Simulation summary

Q: What does revTPSS give for TaAlCa2O6 in Fm-3m, #225?
A: The electron band mass is 0.76 m_0.

Task: estimate the RPA@r2SCAN result for RhIn2 in P4/mmm (remark: doubtful: it includes the strain energy of another functional's geometry).
Answer: formation enthalpy -0.36 eV/atom

Q: What does DFT (LDA) give for Ru4Al3Sn in Im-3m?
A: The D(E) averaged from about 0.4 eV below to about 0.4 eV above EF is 0.692 states/eV per atom.

Task: estimate the HSE03 result for CaMgPH in R-3m (+2% biaxial strain in the (11-20) plane, other dimensions held).
Answer: wavenumber of the lowest-lying optical phonon at the Brillouin zone centre (negative if imaginary) 112.0 1/cm